Computed values

Crystal & System & Theory & Remark & Reaction enthalpy at 298 K [kJ/mol] & Gibbs energy of reaction at 298 K and 1 bar [kJ/mol] & Gibbs energy of reaction at 500 K and 1 bar [kJ/mol] & Gibbs energy of reaction at 700 K and 1 bar [kJ/mol] \\
\hline
the gas-phase reaction Rh(tfac)3 + NH3 → Rh(NH2)(tfac)2 + Htfac & tfac: trifluoroacetylacetonato & ωB97M-V//PBE0-D3(BJ) & not checked against measurements & 155.5 & 138 & 124 & 110 \\